First-principles data

With hybrid DFT (HSE06), we obtain for the (10-11) surface of PtAg (space group R-3m) (9.6 Å film) an electron work function of 4.66 eV. With WC, we obtain for the (100) surface plane of La<sub>4</sub>Ag<sub>2</sub>O (space group No. 139) (t<sub>film</sub> = 12.4 Å) an electron work function of 1.81 eV.